DFT results

Al3TiRh4 (space group P4/mmm) by BEEF-vdW -> density of states within about 0.2 eV of the Fermi energy 0.567 states/eV per atom
Nb2Ni (space group P63/mmc) by RPA@r²SCAN -> E_f 0.00 eV per atom